[r2SCAN+rVV10] CrNV [P-31m, trigonal]: volume = 10 Å^3/atom